Calculated properties

## Si(110) with adsorbed H covering the rest of the surface, band of the Si-H stretch of SiH bonded to three Si (2 modes per cell) at the reacting site after the step SiH2Cl* → SiH* + HCl(g) (at two bonded surface atoms (Si-SiH2Cl and Si-H)), 1.3 nm² per periodic cell
rev-vdW-DF2 results
remark: the product may have lower forms
mean length of the stretching bonds: 1.506 Å

## Mg/Ti co-doped rocksalt GaN with 25% Mg and 25% Ti on the cation sites, stress-free, Ga24Mg12Ti12N48 SQS supercell, one configuration
LDA results
remark: not checked against measurements
lattice constant a: 4.211 Å

## reaction of adsorbed MoCl4 with adsorbed BH2 to form adsorbed MoCl3 and BH2Cl on Mo(110)
harmonic transition-state theory on optB88-vdW//rev-vdW-DF2 results
remark: the same calculation in rev-vdW-DF2 missed its lab check on barriers; only an estimate, as no saddle converged
log10 of the forward rate constant in s⁻¹ (200 °C, per site at unit coverages): -0.1
log10 of the forward rate constant in s⁻¹ (300 °C, per site at unit coverages): 2.2
log10 of the forward rate constant in s⁻¹ (400 °C, per site at unit coverages): 3.8
log10 of the backward rate constant in s⁻¹ (300 °C, per site at unit coverages): 13.1

## gas-phase dissociative ionization e⁻ + GeMe(NH2) → GeMe⁺ + NH2 + 2 e⁻
ωB97M-V//ωB97X-D3(BJ) results
remark: not checked against measurements
thermochemical threshold energy at 0 K: 10.66 eV

## isolated neutral Sb–Sb atom pair, lowest-energy electronic solution found, interaction potential in units of the bare nucleus–nucleus Coulomb energy
scalar-relativistic r²SCAN results
remark: not checked against measurements
screening function (1.4 Å apart): 0.00203
screening function (1.5 Å apart): 0.00143
screening function (1.6 Å apart): 0.000990
screening function (1.8 Å apart): 0.000404
screening function (2 Å apart): 7.26e-05
screening function (2.2 Å apart): -9.99e-05

## iPr-dad adsorbed on Si-terminated NiSi2(111), iPr-dad: 1,4-diisopropyl-1,4-diazabutadiene
detailed balance with unit sticking on RPBE//rev-vdW-DF2 results
remark: the same calculation in rev-vdW-DF2 missed its lab check on binding energies
log10 of the desorption rate constant in s⁻¹ (200 °C): 10.7
log10 of the desorption rate constant in s⁻¹ (300 °C): 12.1
log10 of the desorption rate constant in s⁻¹ (400 °C): 13.1

## a-In–Ga–Zn–O with cation ratio In:Ga:Zn = 1:1:2, H atom (neighbours Zn at 1.58 Å (which has 3 O), In at 2.14 Å (5 O); nearest O at 2.38 and 2.67 Å) at an O vacancy holding one H (charge -1; as H on metal; the missing O was bonded to 1 In and 2 Zn; nearest metals Zn at 1.6 Å, Zn at 1.9 Å, In at 2.0 Å, Zn at 3.0 Å and Zn at 3.1 Å)
LAK on r²SCAN geometries results
remark: such values missed their lab check, which had only other elements; a learned potential made the glass; it may ionize in a larger cell; metals trap two of the electrons, and in HSE06 such forms are almost never as stable as charge +1
quadrupole coupling C_Q of ²H: 0.078 MHz
field-gradient asymmetry η: 0.06

## reactant complex of the gas-phase reaction Al(CH3CH(CH3)O)(CH3)2 + SiH(NH2)3 → AlH(CH3CH(CH3)O)(CH3) + Si(CH3)(NH2)3, singlet; second reactant: a molecular model of a hydride on nitride; surface modeled: silicon nitride
ωB97X-D3(BJ) results
entropy at 298 K and 1 bar relative to the separated reactants: -201.4 J/(mol K)
Al-N distance (additional bond between the two reactants): 2.03 Å
Al-N Mayer bond order (additional bond between the two reactants): 0.55
total Hirshfeld charge on the first reactant's atoms: -0.25 e